First-principles data

At the DFT-r2SCAN level, Pd$_3$Pb [Pm$\bar{3}$m, No. 221] shows an optical reflectivity R at 450 nm of 65 %, an optical reflectivity R at 550 nm of 69 %, an optical reflectivity R at 633 nm of 71 % and an optical reflectivity R at 650 nm of 72 %.
According to DFT-HSE06, Ag$_2$MnF$_8$ [C2/m, No. 12] has a calculated minimum direct energy gap of 2.55 eV.
At the DFT-r2SCAN level, Ni$_2$IrZn [Pmm2, No. 25] shows a μ$_{0M}$ of 0.052 T and a degree of spin polarisation at the Fermi energy of -5 %.
At the DFT-r2SCAN level, CdNi4Nd [F-43m, cubic] shows a site-projected moment m(Nd), neglecting 4f moments of -0.05 Bohr magnetons and a site-projected moment m(Ni), neglecting 4f moments of 0.24 Bohr magnetons.
According to r2SCAN+rVV10, Cs$_2$PmUSe$_4$ [P2/m, No. 10] (remark: 4f levels left out) has a N(E$_F$) including spin-orbit coupling of 0.05 per eV per atom.
At the DFT-r2SCAN level, Fr$_3$MoH$_8$ [I$\bar{4}$2m, No. 121] shows a total magnetic moment per atom of 0.00 μ_B/atom.
According to DFT-r2SCAN, NbNi$_6$Al [P$\bar{6}$m2, No. 187] has a 4d-projected local density of states at the Fermi level per eV per niobium atom of 0.37, a 3d-projected local density of states at the Fermi level per eV per nickel atom of 0.26 and a 3p-projected local density of states at the Fermi level per eV per aluminum atom of 0.19.
At the DFT-r2SCAN level, Sc$_3$Nb$_2$WC$_6$ [C2/m, No. 12] shows an optical reflectivity R at 450 nm of 41 %, an optical reflectivity R at 550 nm of 45 %, an optical reflectivity R at 633 nm of 48 % and an optical reflectivity R at 650 nm of 48 %.
According to DFT-r2SCAN, Zr$_6$PtBi$_2$ [P$\bar{6}$2m, No. 189] has a N(E$_F$) including spin-orbit coupling of 0.64 per eV per atom.
According to DFT-r2SCAN, Rb2Li2RhO4 [C2/m] has a total magnetic moment per atom of 0.11 μ_B/atom.
According to DFT-r2SCAN, La$_3$Ni$_2$Ga$_2$ [Pbcm, No. 57] has an average Bader charge of La of 1.15 e, an average Bader charge of Ni of -0.82 e and an average Bader charge of Ga of -0.90 e.
According to r2SCAN+rVV10, LiClO2 [P42/ncm] has a VB1–VB2 splitting of 0.00 eV.
At the DFT-r2SCAN level, V$_5$Ru$_2$Rh [I4/mmm, No. 139] shows a zz component of the Ru electric-field-gradient tensor in its principal axis system of -8.73 ×10²¹ V/m², an electric field gradient asymmetry η at the ruthenium nucleus of 0.45, a Ru quadrupolar coupling constant C$_Q$ (absolute value) of 97.1 MHz, a highest nuclear quadrupole resonance frequency of ruthenium of 28.1 MHz, a zz component of the Rh electric-field-gradient tensor in its principal axis system of -6.84 ×10²¹ V/m² and an electric field gradient asymmetry η at the rhodium nucleus of 0.00.
According to r2SCAN shifted to the HSE06 gap, Ce$_2$AuP$_2$O [P$\bar{1}$, No. 2] has a calculated absorption threshold measured from the band-gap energy of 0.27 eV, an energy at which direct absorption first reaches 10 per micrometre of 0.76 eV, a direct absorption coefficient at 589 nm of 27 per μm and a η$_{max}$ of an ideal 0.5 μm thick solar cell (direct transitions only) of 7.4 %.
At the DFT-r2SCAN level, Ca$_4$PtGa$_3$ [Pmm2, No. 25] shows an imaginary part of the interband dielectric function at 3 eV of 7.8 and an imaginary part of the interband dielectric function at 5 eV of 5.1.
According to DFT-r2SCAN, Cs$_2$HPO$_4$·2H$_2$O [P2$_1$/c, No. 14] has an energy above hull (E$_{hull}$) of 0.0 meV per atom, an E$_{coh}$ of 4.11 eV/atom and a mass per unit volume of 3.47 g/cm3.
According to r2SCAN+U, Ca$_2$CoNpO$_6$ [P2$_1$/c, No. 14] has a modulus of the Co atomic spin moment with SO coupling of 2.58 Bohr magnetons, a modulus of the Np atomic spin moment with SO coupling of 1.04 Bohr magnetons and a net spin moment μ$_S$ from a spin-orbit calculation of 3.95 μB per formula unit.
At the DFT-r2SCAN level, MnGe2 [I4/mcm] shows a mean Bader atomic volume of manganese of 11.4 Å^3 and a mean Bader atomic volume of germanium of 17.1 Å^3.
At the DFT-r2SCAN level, LaRhPdAu [Pmmm, No. 47] shows a 5d-projected local density of states at the Fermi level per eV per lanthanum atom of 0.28, a 4f-projected local density of states at the Fermi level per eV per lanthanum atom of 0.029, a 4d-projected local density of states at the Fermi level per eV per rhodium atom of 0.48, a 4d-projected local density of states at the Fermi level per eV per palladium atom of 0.13 and a 5d-projected local density of states at the Fermi level per eV per gold atom of 0.043.
According to DFT-r2SCAN, Ca4Ta2O9 [P63/m] has a modulus of rigidity of 52.7 GPa, a modulus of elasticity in tension of 136 GPa, a Poisson's ratio of 0.29, a mass per unit volume of 5.32 g/cm3, a K of 102 GPa and a universal anisotropy index A^U of 0.28.
At the DFT-r2SCAN level, Zr$_4$C$_2$As [Cmcm, No. 63] shows an elastic stiffness C44 of 96.6 GPa, an elastic stiffness C55 of 118 GPa and an elastic stiffness C66 of 143 GPa.
According to r2SCAN+rVV10, NbOF3 [P-421m] has a mean Bader atomic volume of niobium of 9.1 Å^3, a mean Bader atomic volume of oxygen of 14.3 Å^3 and a mean Bader atomic volume of fluorine of 14.3 Å^3.
At the r2SCAN+rVV10 level, UCs5Se5 [C2/m, monoclinic] shows an average volume per atom of 39.2 Å³ per atom.
According to r2SCAN+rVV10, K$_2$AgCeCl$_8$ [P$\bar{1}$, No. 2] has an average volume per atom of 29.9 Å³ per atom.
According to DFT-r2SCAN, RhRuO4 [I41md] has a bare conduction-electron plasma energy E$_p$ of 2.19 eV, a smallest principal Drude plasma energy ħω_p of 1.66 eV, a position of the lowest plasmon resonance of 9.92 eV, a percentage of solar radiation absorbed by an opaque slab of 58 %, a VLT (10 nm film) of 54 % and a spectral width of the hyperbolic regime of 0.00 eV.
According to DFT-r2SCAN, MgCuGa [P$\bar{6}$2m, No. 189] has a spectral width of the hyperbolic regime of 0.00 eV and a ⟨ε$_2$^inter⟩ (800–2500 nm) of 59.
According to DFT-r2SCAN, LaCrPoO$_6$ [P$\bar{3}$1c, No. 163] has a calculated band gap of 0.82 eV.
At the r2SCAN with spin–orbit coupling level, CaTaSbO6 [P-31c] shows a valence-band spin-splitting energy of 0.00 meV, a valence-band spin-splitting strength α$_v$ of 0.00 eV Å, a conduction-band spin splitting of 0.00 meV and a conduction-band spin-splitting coefficient α of 0.00 eV Å.
At the r2SCAN+rVV10 level, Ba$_2$Ag$_2$Te$_3$ [C2/m, No. 12] shows a modulus of rigidity of 17.4 GPa, a modulus of elasticity in tension of 45.3 GPa, a Poisson's ratio of 0.30, a mass per unit volume of 6.27 g/cm3, a K of 37.8 GPa and a universal anisotropy index A^U of 0.37.
According to DFT-r2SCAN, TaWB$_2$ [Amm2, No. 38] has an elastic stiffness C11 of 596 GPa, an elastic stiffness C12 of 209 GPa, an elastic stiffness C13 of 193 GPa, an elastic stiffness C22 of 545 GPa, an elastic stiffness C23 of 216 GPa and an elastic stiffness C33 of 593 GPa.
According to DFT-r2SCAN, Ba$_3$AlGe$_3$ [Imm2, No. 44] has an imaginary part of the interband dielectric function at 0.5 eV of 22, an imaginary part of the interband dielectric function at 0.75 eV of 17, an imaginary part of the interband dielectric function at 1 eV of 12, an imaginary part of the interband dielectric function at 1.25 eV of 9.9, an imaginary part of the interband dielectric function at 1.5 eV of 8.9 and an imaginary part of the interband dielectric function at 2 eV of 11.
According to DFT-r2SCAN, Hf2TaCo [P4/mmm] has an imaginary part of the interband dielectric function at 0.5 eV of 54, an imaginary part of the interband dielectric function at 0.75 eV of 44, an imaginary part of the interband dielectric function at 1 eV of 32, an imaginary part of the interband dielectric function at 1.25 eV of 32, an imaginary part of the interband dielectric function at 1.5 eV of 32 and an imaginary part of the interband dielectric function at 2 eV of 22.